At the r2SCAN level, orthorhombic TiZr₂HfN₄ [Pmm2] (+2% biaxial strain in the (001) plane) shows a lattice constant a of 3.183 Å, a lattice constant b of 5.492 Å, a lattice constant c of 5.340 Å, a density of 8.270 g/cm³, a mean distance to the nearest neighbour of 2.224 Å and a shortest distance from N to its first shell of neighbours of 2.195 Å.
According to PBE+D3(BJ), Ga2TeSe [R3m] has a lattice constant a of 3.938 Å, a lattice constant c of 24.30 Å, a density of 5.280 g/cm³, a mean distance to the nearest neighbour of 2.512 Å, a shortest distance from Te to its first shell of neighbours of 2.636 Å and a longest distance from Te to its first shell of neighbours of 2.636 Å.
According to PBEsol, tetragonal Si₄C₃Ge [P4̄m2] has a lattice constant a of 3.206 Å, a lattice constant c of 9.612 Å, a density of 3.715 g/cm³ and a mean distance to the nearest neighbour of 1.958 Å.
According to LDA, cubic iron [Im3̄m] has a lattice constant a of 2.750 Å, a density of 8.917 g/cm³ and a mean distance to the nearest neighbour of 2.382 Å. Experiment gives it a = 2.866 Å (bcc, polycrystal, 298 K, high-purity vacuum-melted iron) and a density of 7.86 g/cm³ (α (bcc)).
According to PBE, monoclinic Ga₄In₂PAs₅ [Pm] has a lattice constant a of 7.183 Å, a lattice constant b of 4.141 Å, a lattice constant c of 10.13 Å, a density of 5.035 g/cm³, a mean distance to the nearest neighbour of 2.482 Å and a β of the conventional cell of 90.09 °.
At the PBE level, tetragonal Co₂MoVSi₂ [P4̄m2] (at 1.5 GPa) shows a lattice constant a of 3.866 Å, a lattice constant c of 5.474 Å, a density of 6.514 g/cm³, a mean distance to the nearest neighbour of 2.364 Å, a shortest distance from V to its first shell of neighbours of 2.357 Å and a longest distance from V to its first shell of neighbours of 2.357 Å.
At the PBE level, Pb6HgZnSe8 [P2/m] shows a lattice constant a of 7.611 Å, a lattice constant b of 4.429 Å, a lattice constant c of 14.43 Å, a density of 7.534 g/cm³, a mean distance to the nearest neighbour of 2.772 Å and a β of the conventional cell of 104.0 °.
At the PBE level, monoclinic FeNi₃ [C2/m] shows a lattice constant a of 8.302 Å, a lattice constant b of 2.499 Å, a lattice constant c of 4.349 Å, a density of 8.666 g/cm³, a mean distance to the nearest neighbour of 2.497 Å and a β of the conventional cell of 99.94 °.